Calculated properties

| Formula | System | Method | Remark | Result |
|---|---|---|---|---|
| decomposition of surface-bound MoF₅ to surface-bound MoF₄ and fluorine adatom on Mo(111) | - | r2SCAN+rVV10//rev-vdW-DF2 | the same calculation in rev-vdW-DF2 missed its lab check; it probably has a faster way to split; no saddle, as the path falls straight to the products; a reactant or product has no intact minimum; further bonds break past the saddle | maximum energy along the proposed reaction path, relative to the adsorbed reactant 0.13 eV; highest energy on the proposed pathway, relative to the vapour-phase reactant -5.49 eV |
| Ir(hfac)(CO)* → Ir(CO)* + hfac* on the Ir(211) surface | hfac: hexafluoroacetylacetonate | RPBE//rev-vdW-DF2 | no saddle was found on the path; the top lies below the separated reactants or products | maximum energy along the proposed reaction path, relative to the adsorbed reactant -0.11 eV |
| reaction Ru(dmpd)2* → Ru(CH3C(CH)CHC(CH2)CH3)(dmpd)* + H* on Ru(0001) | dmpd: 2,4-dimethylpentadienyl | RPBE//rev-vdW-DF2 | the barrier may be too low, as DFT didn't follow the whole path; no saddle, as the path falls straight to the products; the reactant is unbound in this method, so this means little | maximum energy along the proposed reaction path, relative to the adsorbed reactant 0.61 eV |